| compound | system | functional | remark | result |
|---|---|---|---|---|
| tetragonal Si3Ge(110) [diamond structure (100)] contacted by rhombohedral bismuth(0001) | - | r2SCAN+rVV10 with HSE06 band edges | this method failed a lab check: a barrier's change between two metals on one substrate | electron injection barrier 0.35 eV; hole injection barrier 0.48 eV |
| ScNi5 on Si(001) | - | r²SCAN | - | interfacial energy γ -1.11 J/m² |
| ruthenium aluminide (110)/hafnium germanate (001) stack | - | r2SCAN+rVV10 | - | interfacial distance 1.23 angstrom |
| gallium nitride channel with an amorphous GexHf1−xO2 (x = 0.8) dielectric | - | r²SCAN | a learned potential made the glass | insulator density 4.309 g cm⁻³; high-frequency dielectric constant of the insulator 2.730 |
| hexagonal PtSb(10-10)/rhombohedral yttrium oxyfluoride (0001) junction | - | r2SCAN+rVV10 | - | closest atomic contact across the interface 3.06 angstrom; interface dipole 0.01 eV |
| cubic copper(I) iodide (110)/tetragonal copper indium diselenide (110) heterostructure | - | r2SCAN+rVV10 with HSE06 band edges | not checked against measurements | valence-band offset (film minus the substrate) -0.03 eV; conduction-band offset (film minus the substrate) 1.78 eV |
| hexagonal tungsten carbide (10-10)/skutterudite iridium triarsenide (100) junction | - | r2SCAN+rVV10 | this method failed a lab check: work of separation | interfacial work of separation 2.00 J/m² |
| cubic strontium titanate (110)/fluorite calcium fluoride (110) heterostructure | - | r2SCAN+rVV10 with HSE06 band edges | - | valence-band offset (film minus the substrate) 3.13 eV; conduction-band offset (film minus the substrate) -3.03 eV |
| As incorporated on the N sublattice at the Al0.25Ga0.75N-on-GaN(0001) interface | 2.85 x 10^14 cm^-2 | r²SCAN | - | dopant energy on the N sublattice deep inside GaN, relative to the primary interface site 0.02 eV; relative energy (N-site substitution in the 6th GaN atomic layer vs. main interfacial site) 0.02 eV; relative energy for N-site substitution in the fourth GaN atomic layer (main interface site = 0) 0.00 eV; substitutional impurity energy on the nitrogen site in the second atomic plane of GaN, referenced to the principal interface site 0.01 eV; ΔE vs. main interface site (N site, Al0.25Ga0.75N atomic layer 1) 0.12 eV; dopant energy on the N sublattice deep inside Al0.25Ga0.75N, relative to the primary interface site 0.37 eV |
| amorphous zirconia covered by largely disordered Al3Ru, with 2 O/nm² at the interface | - | r2SCAN with HSE06 band edges | a learned potential made the glass; doubtful | hole injection barrier 4.228 eV |
| amorphous hafnium silicate covered by crystalline W3Ir, with 7 O/nm² at the interface | - | r²SCAN | a learned potential made the glass | metal work function after separation from the dielectric 5.436 eV; rigid work of separation 1.143 J/m² |
| amorphous alumina covered by largely disordered Pb3Ir, with 2 O/nm² at the interface | - | r²SCAN | a learned potential made the glass | metal work function after separation from the dielectric 4.052 eV; rigid work of separation 0.980 J/m² |